First-principles data

| Crystal | Symmetry | Functional | Result |
|---|---|---|---|
| NiTe2 | Pa-3 | r²SCAN | mean on-site interatomic force constant (IFC) for Ni 77 N/m; mean on-site interatomic force constant (IFC) for Te 99 N/m |
| Cu2As | P4/nmm | r²SCAN | mean on-site interatomic force constant (IFC) for Cu 72 N/m; mean on-site interatomic force constant (IFC) for As 104 N/m |